Calculated properties

* F-adsorbed Ag(111) (θ = 20.8 F/nm², initially adsorbate-free surface), 0.86 nm² cell: r²SCAN+rVV10 (remark: a rebuilt layer, which a real surface needn't reach; from a provisional projection) mean ICOHP of the intact back bonds to Ag before the modification (surface Ag bonded to 3 F of the added atoms) -0.60 eV, mean ICOHP of the intact back bonds to Ag after the modification (surface Ag bonded to 3 F of the added atoms) -0.58 eV